atomic I adsorbed on Ru(0001) precovered with 1.3 hfac per nm² (1.59 nm² cell, hfac: hexafluoroacetylacetonate) was studied in r2SCAN+rVV10//rev-vdW-DF2 (remark: the same calculation in rev-vdW-DF2 missed its lab check on clean surfaces; the clean surface's cell may differ in width), where its E_ads − E_ads(clean surface), positive if weaker equals -0.02 eV.